Calculated properties

| Compound | Space group | System | Method | Remark | Result | expt. |
|---|---|---|---|---|---|---|
| La7Cu8RhO16 | P-1 | - | r²SCANh | - | E_f -2.29 eV/atom | - |
| cubic Y2O3 | Ia-3 | - | HSE06 hybrid DFT | - | computed minimum vertical gap between the valence and conduction bands 5.72 eV; mass density 5.05 g cm⁻³ | band gap = 5.6 eV (approximate value), density = 5.01 g/cm³ (cubic, Mn2O3 type, X-ray cell dimensions) |
| SrSc2Se4 | P2/m | - | HSEsol | - | computed band gap 1.48 eV | - |
| Sc2NiGe6 | Cmmm | - | r2SCAN meta-GGA | - | K_0 93 GPa | - |
| BaIrSi3 (103) | I4mm | - | r2SCAN meta-GGA | - | specific surface energy 0.99 J m⁻² | - |
| Pt2As | P-62m | - | r2SCAN meta-GGA | - | mass density 15.86 g cm⁻³; decomposition energy ΔE_d (compound minus competing phases) 238 meV per atom; E_coh 4.81 eV/atom; density of states at the Fermi level 0.78 per eV per atom | - |
| Mn4ZnC2 | Pnma | - | r2SCAN meta-GGA | - | shear modulus μ 91 GPa; Young's modulus of elasticity 233 GPa | - |
| Pr3SmPd2Sn2O14 | C2/m | - | r2SCAN meta-GGA | - | E_f -2.39 eV/atom | - |
| Ag2CdO(CO3) | Pmma | (201) slab | r²SCAN+rVV10 | - | specific surface energy 0.62 J m⁻² | - |
| Ag2CdO4 | Fd-3m | - | r2SCAN meta-GGA | - | maximum local magnetic moment 0.73 μB; volume magnetization μ_0M 0.47 T; absolute spin polarisation at the Fermi level 50 %; E(lowest non-FM order) − E(FM) 4 meV per magnetic atom | - |
| CrAsO3 | Pnma | - | r²SCAN+U | - | K_0 164 GPa | - |
| Co18Ni14IrCu11 | R-3m | - | r2SCAN meta-GGA | the magnetic order is undecided | maximum local magnetic moment 2.00 μB; volume magnetization μ_0M 1.03 T; absolute spin polarisation at the Fermi level 51 %; E(lowest non-FM order) − E(FM) 0.0 meV per magnetic atom | - |